DFT-PBEsol gives MoW2ZrN4 (P2/m) ((001) biaxial strain, ε = -1%) a longest Zr–X distance (X = first-shell neighbor) of 2.243 Å and a lattice strain Δd/d_0 of the (001) planes of 0.498 %. DFT-PBE gives Zr2LaRbO6 (Amm2) a longest Zr–X distance (X = first-shell neighbor) of 2.159 Å.